{"compound": "clean Rh(111) surface", "system": "Si atom (in SiH; bonded to H, and to 3 Rh of the surface; one of 2 alike) of reacted Si2H6 (split into H2Si2 (on Rh) and 4 × H (on Rh)), 1.01 nm⁻² coverage", "method": "PBEsol ΔSCF on r2SCAN+rVV10 geometries", "remark": "not checked against measurements; other products may be lower", "core-level Si 2p3/2 binding-energy shift (relative to Si bonded to 3 H and Si in gaseous Si2H6, after adding the adsorbate-free surface's work function) [eV]": -1.93}
{"compound": "a free-standing (111) film of 5 cation layers cut from polar orthorhombic (Pca21) HfO2", "system": "polar axis c, with 1 × (O replaced by N on the positive face and O replaced by F on the negative face) per 45 Å² cell", "method": "r2SCAN+rVV10", "remark": "not checked against measurements", "surface stress along the cell's 7.11 Å edge (positive if tensile) [N/m]": 3.98, "surface stress perpendicular to the cell's 7.11 Å edge (positive if tensile) [N/m]": 3.74, "magnitude of the shear surface stress along the cell's 7.11 Å edge [N/m]": 0.21}
{"compound": "ligand-exchange equilibrium [Ge(OH)4] + C2H4O3 ⇌ [Ge(C2H2O3)(OH)2(H2O)] + H2O in water", "system": "ligand, in any protonation state: glycolate", "method": "ωB97M-V/C-PCM//B3LYP-D4 with no outer waters", "remark": "not checked against measurements, and ωB97M-V/SMD's mean absolute error on binding constants is 8.1 log units", "log10 of the equilibrium constant at 25 °C": -1.5}
{"compound": "fluorinated (111) surface of MgO bearing 13.1 bridging F per nm², following replacement of 4.4 O per nm² by 2 F apiece", "system": "0.92 nm² slab cell", "method": "HSE06//r2SCAN+rVV10", "remark": "a rebuilt layer, which a real surface needn't reach", "highest occupied level of the slab's upper half (relative to vacuum) [eV]": -9.01, "lowest unoccupied level of the slab's upper half (relative to vacuum) [eV]": -2.29}
{"compound": "P on Se's site beside a vacancy of Se across the layer in free-standing monolayer 2H-WSe2", "method": "HSE06 hybrid DFT", "remark": "not checked against measurements", "binding energy (positive if they attract) (between neutral defects) [eV]": 0.20}
{"compound": "monoclinic Zr7P4", "space_group": "C2/m", "system": "r²SCAN geometry, b < c < a setting", "method": "LAK", "product ρλ of resistivity and mean free path (constant mean free path, from the conductivity's mean over directions) [×10⁻¹⁶ Ω m²]": 30.3}
{"compound": "RuCp2 adsorbed on hydroxylated α-Al2O3(0001), with 15.3 bridging OH per nm²", "system": "non-dissociative adsorption, θ = 0.73 nm⁻²", "method": "r2SCAN+rVV10", "deformation energy of the surface [eV]": 0.02, "deformation energy of the adsorbate [eV]": 0.02, "interaction energy of the deformed adsorbate and surface [eV]": -0.87, "nonlocal dispersion term of the adsorption energy [eV]": -0.45}
{"compound": "tetragonal Al3Ru2", "space_group": "I4/mmm", "system": "Si_Al, aluminum site, Wyckoff 2a", "method": "r2SCAN + defect scattering theory", "remark": "not checked against measurements", "residual resistivity in the dilute limit (averaged over directions) [μΩ cm per at.%]": 2.02, "residual resistivity in the dilute limit (along a) [μΩ cm per at.%]": 0.668, "residual resistivity in the dilute limit (along c) [μΩ cm per at.%]": 4.73}
{"compound": "planar-constrained hexagonal h-GaN with 12.5% of the cations replaced by Zn and 12.5% by Si", "system": "0 GPa, Ga36Zn6Si6N48 quasirandom supercell, single configuration", "method": "r2SCAN+rVV10", "remark": "not checked against measurements", "energy relative to the wurtzite phase [meV per formula unit]": 464.8}
{"compound": "boron-doped wurtzite AlN (8.33% of cation sites)", "system": "(0001) layer, -2% biaxial strain, one quasi-random Al44B4N48 structure, lowest polarization-inversion path found with no constraint on the path, 48 formula units", "method": "r2SCAN+rVV10", "remark": "not checked against measurements", "switching barrier [meV per formula unit]": 92.2}
{"compound": "hexagonal Ru", "space_group": "P63/mmc", "system": "interstitial S atom at a basal edge dislocation with b = 1/3⟨11-20⟩, b = 1/3⟨11-20⟩, ξ ∥ ⟨1-100⟩, gliding on (0001), periodic images of the defect 9.3 Å apart along the line", "method": "DFT (PBEsol)", "remark": "the same calculation in r2SCAN missed its lab check in other metals", "binding energy to the dislocation (positive if they attract) [eV]": 5.17}
{"compound": "monoclinic ZrO2(010) sandwiched between TiN(001) electrodes", "system": "Ti atom (bonded to 5 N at 2.07 to 2.20 Å and 1 O at 2.18 Å; in the electrode's outer plane) in a stack", "method": "r2SCAN meta-GGA", "remark": "one small model of the interface; the stack has a lower, rebuilt form; the stack's own moments are left out", "Bader charge of Ti (ground state) [e]": 1.91}
{"compound": "diffusion of the Si vacancy along the coincidence interface of tetragonal MoSi2(110) with N-terminated wurtzite AlN(000-1)", "system": "matched at 4:9 surface cells, rotated by 0.1°, AlN strained by -2.8% and -3.1%", "method": "r2SCAN meta-GGA", "remark": "this method missed its lab check; an idealized interface", "segregation energy from the same defect in bulk MoSi2 (negative if bound) [eV]": -1.51}
{"compound": "amorphous Ga-Zn mixed oxide with a molar Ga-to-Zn ratio of 1:1", "system": "O atom (bonded to 3 Ga at 1.85 to 1.89 Å) (the lower in coupling of 2 such), undefected host, quenched structure no. 1", "method": "r2SCAN meta-GGA", "remark": "such values missed their lab check; a learned potential made the glass", "quadrupole coupling C_Q of ¹⁷O [MHz]": 4.12, "field-gradient asymmetry η": 0.23}
{"compound": "gaseous Ag", "system": "name: silver atom", "method": "ωB97M-V//ωB97X-D3(BJ)", "remark": "not checked against measurements", "adiabatic electron affinity [eV]": 1.09}
{"compound": "a-TiO2 with a surface OH coverage of 4.1 per nm²", "system": "reaction O-H* + RuCpEt(CO)2 → O-RuEt(CO)2* + CpH (RuCpEt(CO)2 = dicarbonyl(cyclopentadienyl)(ethyl)ruthenium), at a gas pressure of 10 Pa, in a 1.46 nm² simulation cell", "method": "transition-state theory on optB88-vdW//r2SCAN+rVV10", "remark": "r2SCAN+rVV10 missed its lab check on sticking probabilities; a higher saddle may lie on the way; one patch of a glass that a learned potential made; with estimated vibrations", "log10 of the rate constant of the reaction from the adsorbed state in s⁻¹ (250 °C)": 1.6}